Simulation summary

| compound | space group | theory | result |
|---|---|---|---|
| Cs2ClI | R-3m | DFT-PBEsol | volume per atom 49 Å³/atom |
| GeSiC2 | P-6m2 | DFT-HSE06 | theoretical minimum direct band gap 2.448 eV |